First-principles data

r2SCAN predicts that a neutral vacancy on the O sublattice (VO) (next to 5 Li and 1 Ta) in Li3TaO4 [C2/m, #12] (48-atom cell) has an average outward displacement of the defect's nearest neighbors of 0.316 angstrom and a largest displacement of a host atom of 0.379 angstrom.
PBEsol gives ZrVSe4 [P2_1, #4] a volume of 19.8 Å3/atom.
r2SCAN predicts that the (110) face of CaLaPdAu [F-43m, #216] (7.6 Å film) has a DOS within ~0.2 eV of E_F of 0.727 states/eV per atom.
r²SCAN+rVV10 gives the (001) surface of Ca3RhSn3 [C2/m] (14.2 Å film) a vacuum work function of 3.73 eV.
r2SCAN gives the (10-10) face of Ta2Mn3Si [P6_3/mmc, #194] (12.5 Å film) a magnetization M of 0.88 μ_B/atom.
MACE-MPA-0 (machine-learned potential) gives neutral O at an interstitial site (O_{i}) in Cs2Ag2ZrS3Se [P1, #1] (36-atom cell, from the pure elements) a formation energy E_f of -1.44 eV.
r2SCAN gives the (10-10) face of Mg2FeGa3 [P6_3/mmc, #194] (4.5 Å film) (remark: doubtful) a surface energy γ of 0.78 J m-2.
r2SCAN predicts that Pd at the Pt position (PdPt) (site 1 of 3) in Zr3Pt4 [R-3, #148] (1 in 16) has an a-axis lattice constant of 12.61 angstrom, a unit cell dimension c of 5.544 angstrom, a mean dopant-site bond length (CN = 8) of 2.797 angstrom and a change in average atomic volume of -0.142 %.
r2SCAN predicts that the (110) face of NbRhSb [F-43m, #216] (6.5 Å film) (remark: doubtful) has a DOS within ~0.2 eV of E_F of 0.362 states/eV per atom and a maximum spin magnetic moment on a single atom of 0.231 μB.
PET-MAD-S 1.6 (machine-learned potential) gives La2AsSe [P4/mmm, #123] a softest optical mode frequency at q = 0 (negative if unstable) of 67.17 1/cm.
PBEsol gives BaTiN2 [P4/nmm, #129] a volume of 15.5 Å3/atom.
r²SCAN+rVV10 gives Cu at the Pt position (CuPt) in ZrPtSi [P6_3mc, #186] (1 in 12) a ΔE_sub of 1.77 eV.